crystal; space group; system; functional; result
Hf2Mo2C3Si; P3m1, #156; -; PBEsol+DMFT; "largest screened d-shell local moment in the paramagnetic phase 0.170 Bohr magnetons; largest unscreened (instantaneous) d-shell local moment 1.743 Bohr magnetons"
YZnSn2(1 0 0) surface; P4/nmm, #129; 8.6 Å film; PBEsol; density of states within about 0.2 eV of the Fermi energy 0.531 states/eV per atom
Tl4ZrTe4; C2/m, #12; -; HSE06; computed lowest direct bandgap 0.895 eV
Tl4InBr5(1 0 0) surface; I4/m, #87; 10.3 Å film; HSE06; E_surf 0.1 J m-2